{"compound": "CsSiP2O7F", "space_group": "P2_1, no. 4", "method": "r2SCAN", "mean Bader charge on cesium atoms [e]": 0.93, "mean Bader charge on silicon atoms [e]": 3.39, "mean Bader charge on phosphorus atoms [e]": 3.90, "mean Bader charge on oxygen atoms [e]": -1.61, "mean Bader charge on fluorine atoms [e]": -0.88}
{"compound": "In6PtPd5", "space_group": "Cmmm, no. 65", "method": "r2SCAN", "mean Bader charge on palladium atoms [e]": -0.60, "mean Bader charge on platinum atoms [e]": -1.06, "mean Bader charge on indium atoms [e]": 0.67}
{"compound": "SnGa2Au2Sr", "space_group": "P-3m1, no. 164", "method": "r2SCAN", "mean Bader charge on strontium atoms [e]": 1.42, "mean Bader charge on gold atoms [e]": -1.07, "mean Bader charge on gallium atoms [e]": 0.18, "mean Bader charge on tin atoms [e]": 0.37}
{"compound": "MnC6O6N2H6S2F6", "space_group": "P-1, no. 2", "method": "r2SCAN+U+rVV10", "mean Bader charge on fluorine atoms [e]": -0.67}
{"compound": "Au5Mg4Sb", "space_group": "P4/mmm, no. 123", "method": "r2SCAN", "mean Bader charge on magnesium atoms [e]": 1.63, "mean Bader charge on gold atoms [e]": -1.35, "mean Bader charge on antimony atoms [e]": 0.27}
{"compound": "zinc-blende BP", "space_group": "F-43m", "method": "r2SCAN", "mean Bader charge on boron atoms [e]": 0.64, "mean Bader charge on phosphorus atoms [e]": -0.64}
{"compound": "CrWV3", "space_group": "C2/m, no. 12", "method": "r2SCAN", "mean Bader charge on vanadium atoms [e]": 0.28, "mean Bader charge on tungsten atoms [e]": -0.67, "mean Bader charge on chromium atoms [e]": -0.18}
{"compound": "K2Co(CO3)2·4H2O", "space_group": "P21/c", "method": "r2SCAN+U+rVV10", "mean Bader charge on potassium atoms [e]": 0.88, "mean Bader charge on cobalt atoms [e]": 1.46, "mean Bader charge on hydrogen atoms [e]": 0.64, "mean Bader charge on carbon atoms [e]": 2.35, "mean Bader charge on oxygen atoms [e]": -1.30}